Within transition-state theory on r2SCAN+rVV10, the reaction [C4H9S]* + Hf(MeCp)2Me2 → Me* + [C4H9S]Hf(MeCp)2Me (Hf(MeCp)2Me2 = dimethylbis(methylcyclopentadienyl)hafnium) at a full inhibitor layer of butanethiol (bound by BuSH → C4H9S* + ½ H2; 6.1 per nm²) on bare (110) face of tungsten (lateral cell area 1.48 nm², under 10 Pa of gas) (remark: not checked against measurements; a structure isn't fully relaxed; an inhibitor lifts off the surface, over an unknown barrier; from a constrained structure, not a true saddle; the final products' energy is unknown; with estimated vibrations) is found to have a log10 of the site-normalised net rate (s⁻¹) at 150 °C, parallel reactions not considered of -56.6, a log10 of the site-normalised net rate (s⁻¹) at 250 °C, parallel reactions not considered of -46.4 and a log10 of the site-normalised net rate (s⁻¹) at 350 °C, parallel reactions not considered of -39.5.
The reaction Ru(tmm)(CO)3 → Ru(tmm)(CO)2* + CO (Ru(tmm)(CO)3 = tricarbonyl(trimethylenemethane)ruthenium) at a full inhibitor layer of octylphosphonic acid (bound by OctPO3H2 + OH* → PC8H18O3* + H2O; 4.1 per nm²), less one molecule per cell, on amorphous SiO2 with 4.1 OH per nm² (1.45 nm² cell, gas at 10 Pa) was studied in transition-state theory on ωB97M-V//r2SCAN+rVV10 (remark: not checked against measurements; a higher saddle may lie on the way; from a constrained structure, not a true saddle; one patch of a glass that a learned potential made; the reference layer relaxed to a lower form; the separated products may be too high; the slab has a lower form; with estimated vibrations), where its log10 of the site-normalised net rate (s⁻¹) at 150 °C, parallel reactions not considered equals -22.3, its log10 of the site-normalised net rate (s⁻¹) at 250 °C, parallel reactions not considered equals -18.4 and its log10 of the site-normalised net rate (s⁻¹) at 350 °C, parallel reactions not considered equals -15.7.
The reaction HfCl4 → HfCl3* + Cl* at a full inhibitor layer of 1,2-ethanedithiol (bound by ethanedithiol + OH* → C2H5S2* + H2O; 3.3 per nm²) on amorphous HfO2 surface with an OH density of 6.7 nm⁻² (lateral cell area 1.19 nm², under 10 Pa of gas) was studied in transition-state theory on HSE06-D3(BJ)//r2SCAN+rVV10 (remark: not checked against measurements; one patch of a glass that a learned potential made; the product can fall back, so it assumes a further step that takes 1 s; with estimated vibrations), where its log10 of the site-normalised net rate (s⁻¹) at 150 °C, parallel reactions not considered equals -7.1, its log10 of the site-normalised net rate (s⁻¹) at 250 °C, parallel reactions not considered equals -7.5 and its log10 of the site-normalised net rate (s⁻¹) at 350 °C, parallel reactions not considered equals -8.5.
Within transition-state theory on r2SCAN+rVV10, the reaction Mo(CO)6 → Mo(CO)5* + CO* at a full inhibitor layer of pivalic acid (bound by tBuCOOH → C5H9O2* + ½ H2; 3.9 per nm²) on bare TiN(100) slab (lateral cell area 1.78 nm², under 10 Pa of gas) (remark: not checked against measurements; from a constrained structure, not a true saddle; its electronic state is in doubt; the final products' energy is unknown; the reference layer relaxed to a lower form; with estimated vibrations) is found to have a log10 of the site-normalised net rate (s⁻¹) at 150 °C, parallel reactions not considered of -66.5, a log10 of the site-normalised net rate (s⁻¹) at 250 °C, parallel reactions not considered of -54.2 and a log10 of the site-normalised net rate (s⁻¹) at 350 °C, parallel reactions not considered of -45.8.
The reaction [C4H9S]* + MoCp2H2 → H* + [C4H9S]MoH(C5H5)2 (MoCp2H2 = bis(cyclopentadienyl)dihydridomolybdenum) at a full inhibitor layer of butanethiol (bound by BuSH → C4H9S* + ½ H2; 5.9 per nm²) on bare (110) face of molybdenum (lateral cell area 1.54 nm², under 10 Pa of gas) was studied in transition-state theory on optB88-vdW//r2SCAN+rVV10 (remark: not checked against measurements; a higher saddle may lie on the way; from a constrained structure, not a true saddle; the top may be a constrained point on the way into the layer; with estimated vibrations), where its log10 of the site-normalised net rate (s⁻¹) at 150 °C, parallel reactions not considered equals -56.6, its log10 of the site-normalised net rate (s⁻¹) at 250 °C, parallel reactions not considered equals -46.0 and its log10 of the site-normalised net rate (s⁻¹) at 350 °C, parallel reactions not considered equals -38.8.
Within transition-state theory on HSE06-D3(BJ)//r2SCAN+rVV10, the reaction O-H* + InMe3 → O-InMe2* + CH4 (InMe3 = trimethylindium) at a full inhibitor layer of (dimethylamino)trimethylsilane (bound by SiMe3(NMe2) + H* → SiC3H9* + C2H7N; 2.7 per nm²) on amorphous Al2O3 with 7.2 OH per nm² (1.11 nm² cell, gas at 10 Pa) (remark: not checked against measurements; from a constrained structure, not a true saddle; one patch of a glass that a learned potential made; the separated products may be too high; the slab has a lower form; with estimated vibrations) is found to have a log10 of the site-normalised net rate (s⁻¹) at 150 °C, parallel reactions not considered of -5.4, a log10 of the site-normalised net rate (s⁻¹) at 250 °C, parallel reactions not considered of -4.6 and a log10 of the site-normalised net rate (s⁻¹) at 350 °C, parallel reactions not considered of -4.0.
Within transition-state theory on optB88-vdW//r2SCAN+rVV10, the reaction Hf(NMe2)4 → C8H23HfN4* + H* (by C-H scission; Hf(NMe2)4 = tetrakis(dimethylamido)hafnium) at a full inhibitor layer of (dimethylamino)trimethylsilane (bound by SiMe3(NMe2) → SiC5H14N* + ½ H2; 2.2 per nm²) on bare (10-10) face of ruthenium (lateral cell area 0.92 nm², under 10 Pa of gas) (remark: not checked against measurements; assumes that the H is carried off; crowded by its periodic images; its electronic state is in doubt; r2SCAN+rVV10's magnetism here may be an artefact; with estimated vibrations) is found to have a log10 of the site-normalised net rate (s⁻¹) at 150 °C, parallel reactions not considered of -1.6, a log10 of the site-normalised net rate (s⁻¹) at 250 °C, parallel reactions not considered of -2.2 and a log10 of the site-normalised net rate (s⁻¹) at 350 °C, parallel reactions not considered of -3.0.
Within transition-state theory on rev-vdW-DF2//r2SCAN+rVV10, the reaction Ge-H* + Ru(tmm)(CO)3 → Ge-Ru(CO)3(tmm·H)* (Ru(tmm)(CO)3 = tricarbonyl(trimethylenemethane)ruthenium) on OH/H-terminated Si0.5Ge0.5(100) (Si-OH and Ge-H on every dimer, alternating from side to side along the row) (lateral cell area 1.22 nm², under 10 Pa of gas) (remark: this method missed its lab check on sticking probabilities; one random arrangement of the alloy) is found to have a log10 of the site-normalised net rate (s⁻¹) at 150 °C, parallel reactions not considered of -14.0, a log10 of the site-normalised net rate (s⁻¹) at 250 °C, parallel reactions not considered of -11.5, a log10 of the site-normalised net rate (s⁻¹) at 350 °C, parallel reactions not considered of -9.8 and a log10 of the site-normalised net rate (s⁻¹) at 450 °C, parallel reactions not considered of -9.5.
Within transition-state theory on r2SCAN+rVV10, the reaction O-H* + Ru(C6H6)(chd) → O-Ru(chd)(C6H6·H)* (Ru(C6H6)(chd) = (benzene)(1,3-cyclohexadiene)ruthenium) on hydroxylated monoclinic ZrO2(-111) facet bearing 4.5 bridging OH groups per square nanometer (lateral cell area 1.33 nm², under 10 Pa of gas) (remark: this method missed its lab check on sticking probabilities; a higher saddle may lie on the way; a lower path may exist; the product can fall back, so it assumes a further step that takes 1 s; with estimated vibrations) is found to have a log10 of the site-normalised net rate (s⁻¹) at 150 °C, parallel reactions not considered of -18.2, a log10 of the site-normalised net rate (s⁻¹) at 250 °C, parallel reactions not considered of -17.4, a log10 of the site-normalised net rate (s⁻¹) at 350 °C, parallel reactions not considered of -17.1 and a log10 of the site-normalised net rate (s⁻¹) at 450 °C, parallel reactions not considered of -16.8.
Within transition-state theory on r2SCAN+rVV10, the reaction Hf(MeCp)2Me(OMe) → Hf(MeCp)2(OMe)* + Me* (opening one of the surface's Si-N bonds; Hf(MeCp)2Me(OMe) = methoxo(methyl)bis(methylcyclopentadienyl)hafnium) on amorphous Si3N4 with 4.3 F and 4.3 NH per nm² (1.16 nm² cell, gas at 10 Pa) (remark: this method missed its lab check on sticking probabilities; its edge-sharing tetrahedra may be unusually reactive; one patch of a glass that a learned potential made; the product can fall back, so it assumes a further step that takes 1 s; the saddle may be that of another motion; the slab has a lower form; with estimated vibrations) is found to have a log10 of the site-normalised net rate (s⁻¹) at 150 °C, parallel reactions not considered of -8.4, a log10 of the site-normalised net rate (s⁻¹) at 250 °C, parallel reactions not considered of -7.7, a log10 of the site-normalised net rate (s⁻¹) at 350 °C, parallel reactions not considered of -8.1 and a log10 of the site-normalised net rate (s⁻¹) at 450 °C, parallel reactions not considered of -9.4.
The reaction RuO4 → RuO3* + O* at a full inhibitor layer of butyltrihydroxysilane (bound by Si(nBu)(OH)3 → SiC4H11O3* + ½ H2; 5.4 per nm²), less one molecule per cell, on bare (111) face of copper (lateral cell area 1.48 nm², under 10 Pa of gas) was studied in transition-state theory on rev-vdW-DF2//r2SCAN+rVV10 (remark: not checked against measurements; from a constrained structure, not a true saddle; the inhibitors move aside, over an unknown barrier; the rate leaves out the wait in a deeper state, so may be far too fast; the reference layer relaxed to a lower form; the top may be a constrained point on the way into the layer; with estimated vibrations), where its log10 of the site-normalised net rate (s⁻¹) at 150 °C, parallel reactions not considered equals -2.1, its log10 of the site-normalised net rate (s⁻¹) at 250 °C, parallel reactions not considered equals -4.0 and its log10 of the site-normalised net rate (s⁻¹) at 350 °C, parallel reactions not considered equals -5.3.
The reaction MoCl5 → MoCl4* + Cl* at a full inhibitor layer of aniline (bound by aniline + OH* → C6H6N* + H2O; 4.9 per nm²) on OH-terminated wurtzite ZnO(0001) with a bridging hydroxyl density of 5.6 nm⁻² (lateral cell area 1.44 nm², under 10 Pa of gas) was studied in transition-state theory on HSE06-D3(BJ)//r2SCAN+rVV10 (remark: not checked against measurements; a structure isn't fully relaxed; from a constrained structure, not a true saddle; the adsorbed precursor is ionized, so this holds only at about one per cell; the final products' energy is unknown; the polar slab has an unscreened field; with estimated vibrations), where its log10 of the site-normalised net rate (s⁻¹) at 250 °C, parallel reactions not considered equals -63.4, its log10 of the site-normalised net rate (s⁻¹) at 400 °C, parallel reactions not considered equals -49.4 and its log10 of the site-normalised net rate (s⁻¹) at 550 °C, parallel reactions not considered equals -40.5.
Within transition-state theory on optB88-vdW//r2SCAN+rVV10, the reaction Mo(NtBu)2(NMe2)* + H2 → MoH(NtBu)2* + HNMe2 on amorphous WO3 with 4.1 OH per nm² (a model of tungsten's native oxide), carrying the product of O-H* + Mo(NtBu)2(NMe2)2 → O-Mo(NtBu)2(NMe2)* + HNMe2 (lateral cell area 1.46 nm², under 10 Pa of gas) (remark: not checked against measurements; one patch of a glass that a learned potential made; the precursor's own reaction is doubtful) is found to have a log10 of the site-normalised net rate (s⁻¹) at 150 °C, parallel reactions not considered of -13.2, a log10 of the site-normalised net rate (s⁻¹) at 250 °C, parallel reactions not considered of -10.1, a log10 of the site-normalised net rate (s⁻¹) at 350 °C, parallel reactions not considered of -8.1 and a log10 of the site-normalised net rate (s⁻¹) at 450 °C, parallel reactions not considered of -6.6.